First-principles data

Within vdW-DF2, MeCHO adsorbed on Mo(110), with half a layer of O in threefold hollows (2×1) (molecular adsorption, coverage 0.89 nm⁻²) is found to have a shortest bond from adsorbate O to surface Mo of 2.14 Å.